First-principles data

- PbSnCSe (space group R3m): rev-vdW-DF2 formation enthalpy 0.55 eV per atom
- FeB-type manganese monoboride (space group Pnma), magnetic ordering: ferromagnetic: PBEsol (remark: doubtful: it includes the strain energy of another functional's geometry) formation enthalpy -0.54 eV per atom [experiment: MnB (Pnma): formation enthalpy -75.3 kJ/mol (298 K)]
- tetragonal VNbO₄ (space group I4̄m2): SCAN (remark: doubtful: it includes the strain energy of another functional's geometry) formation enthalpy -2.84 eV per atom
- tetragonal ZrNb₂N₃ (space group I4/mmm): LDA (remark: doubtful: it includes the strain energy of another functional's geometry) formation enthalpy -1.65 eV per atom
- TmCr5Cd (space group P63/mmc): PBE formation enthalpy 0.33 eV per atom
- tetragonal V₂MnCo (space group P4/mmm): SevenNet-l3i5 (machine-learned potential) formation enthalpy -0.22 eV per atom
- rhombohedral AgAsO₃ (space group R3m): WC formation enthalpy -0.41 eV per atom
- rhombohedral SnPb₃Si (space group R3m): LDA formation enthalpy 0.33 eV per atom